{"compound": "OH-terminated anatase TiO2(001) (4.7 terminal OH nm⁻²)", "system": "C atom (bonded to 3 H and Si; one of 3 alike) of intact adsorbed trimethyl(pyrrolidino)silane, areal coverage of 0.78 per square nanometer", "method": "HSE06 ΔSCF on r2SCAN+rVV10 geometries", "remark": "its lab check passed, but had no case like this; the real surface's full reconstruction is left out; at best metastable, as a reacted form is lower", "C 1s core-level binding energy (CLBE, from the surface's pre-adsorption vacuum level, aligned to one measured peak) [eV]": 289.42}
{"compound": "CH3CHI on ruthenium(0001) with a chd precoverage of 1.9 per nm²", "system": "1.59 nm² cell, chd: 1,3-cyclohexadiene", "method": "rev-vdW-DF2", "remark": "this method missed its lab check on clean surfaces; an adsorbed state may be short-lived; the clean surface's cell may differ in width", "ΔE_ads relative to the clean surface (positive = weaker adsorption) [eV]": 0.17}
{"compound": "In-Ga-Zn oxide (amorphous, 1:4:1 metal atomic ratio)", "system": "Ga atom (bonded to 4 O; 2.39 Å from the defect) at interstitial H (charge -1; as H on metal; nearest metals Zn at 1.6 Å, Ga at 1.8 Å, Ga at 2.4 Å, Ga at 2.8 Å and Ga at 2.9 Å)", "method": "r²SCAN", "remark": "not checked against measurements; a learned potential made the glass; usually not the lowest form at this charge; includes a lasting rearrangement of the glass; without the cell's charged background, about 0.2 eV higher per unit of positive charge; with the core hole its sign may differ", "initial-state Ga 1s core-level binding energy shift relative to the Ga average in the defect-free film [eV]": 0.09, "initial-state contribution to the Ga 1s binding energy shift, referenced to the same atom with no defect present [eV]": -0.06}
{"compound": "reaction SiH2Cl2* → SiH2Cl* + Cl* on Si-terminated CoSi2(111) precovered with 0.7 iPr-dad per nm²", "system": "1.49 nm² cell, iPr-dad: 1,4-diisopropyl-1,4-diazabutadiene", "method": "optB88-vdW//rev-vdW-DF2", "remark": "the same calculation in rev-vdW-DF2 missed its lab check on clean surfaces' barriers", "barrier height from the adsorbed reactant to the transition state [eV]": 0.68, "reverse activation energy relative to the separately adsorbed products [eV]": 1.46, "TS energy vs. gas-phase reactant [eV]": 0.12}